compound  symmetry  case  functional  remark  work function [eV]
B2 AlRu  Pm3̄m  (110) facet, 8.5 Å slab  RPBE  -  4.64
TiNbCN  P4/mmm  (110) surface, 8.7 Å film  DFT-PBE  -  3.13
NbSSe  -  neutral vacant selenium site (VSe) in a sheet, calculated in a cell of 36 atoms  vdW-DF-cx  doubtful  5.76
TiAu₂ intermetallic  I4/mmm  (001) facet, 8.5 Å slab  DFT-PBEsol  -  5.25
orthorhombic NiGe  Pnma  (010) surface, 3.5 Å film  DFT (LDA)  -  4.74
tin monoxide  -  nitrogen substituting for oxygen (NO) in a sheet, 1 of 18 replaced  DFT-PBEsol  -  5.00
RuPt₄ intermetallic  -  (001)-cut slab, slab thickness ca. 14 Å, Miller indices {110} referred to the underlying cubic lattice  DFT-PBE  -  4.74
strontium palladium germanide SrPd₂Ge₂  I4/mmm  (100) facet, 6.5 Å slab  DFT-r2SCAN  -  3.66
PtPdGeSi  Pmn2₁  (100) facet, 3.6 Å slab  DFT-PBE  -  4.75
WNbSi4  -  (001) film, about 12 Å thick, with Al for the outermost Si  WC  -  3.08
NiAs-type TiAs  P63/mmc  (11-20) surface, 7.2 Å film  DFT-PBEsol  -  4.35
CoWP  Pnma  (001) surface, 10.0 Å film  r2SCAN+rVV10  -  4.39
LiTiO2  I41/amd  (001) surface, 8.4 Å film  DFT (LDA)  -  2.81
ordered Zr₀.₅Ti₀.₅N  R3̄m  (101̄0) facet, 5.4 Å slab  DFT-PBEsol  -  3.36
CoNiAl₂ intermetallic  Pmm2  (110) facet, 4.3 Å slab  DFT-PBE  -  4.55
indium bismuthide  -  (100)-cut slab, roughly 12 Å in thickness, outermost Bi sites occupied by As  DFT-PBEsol  -  4.27
yttrium monochloride  -  sulfur substituting for chlorine (SCl) in a sheet, 25% S substitution  rSCAN  doubtful  3.90
TiTaGe₂Si₂  C2  (100) facet, 6.4 Å slab  DFT-PBEsol  -  4.30
AgCuAl₂ intermetallic  R3m  (112̄0) facet, 5.8 Å slab  DFT-PBE  -  4.25
Au3CuIn2  P4mm  (110) surface, 10.0 Å film  DFT-PBEsol  -  4.67
VCoCu intermetallic  I4mm  (100) facet, 7.5 Å slab  DFT-PBE  -  4.16
ordered NiGe₀.₅Si₀.₅  P2₁/m  (010) facet, 8.5 Å slab  DFT-PBE  -  4.71
ordered Hf₀.₅Ti₀.₅N  P4/mmm  (110) facet, 8.8 Å slab  r2SCAN+rVV10  -  2.23
TiVC2  P4/mmm  (110) surface, 12.6 Å film  DFT-PBE  -  4.07